Calculated properties

bare Cu(111), ordered monolayer of the thiol C11H24S (R-SH → RS* + ½ H2, R = undecyl) by optB88-vdW on rev-vdW-DF2 geometries (remark: this kind of calculation missed its lab check; without the metal adatoms that real thiolates bind) -> packing density with the lowest energy per molecule among 3.64, 4.55 and 5.21 3.64 molecules/nm²
bare monoclinic HfO2(001), ordered monolayer of the carboxylic acid C19H38O2 (R-COOH → RCOO* + H*, R = octadecyl, H* on a surface anion) by r2SCAN+rVV10 on rev-vdW-DF2 geometries (remark: this kind of calculation missed its lab check; at one density or more, includes a rearrangement of the surface) -> most favorable packing density by energy per molecule (2.53 or 3.79) 2.53 molecules/nm²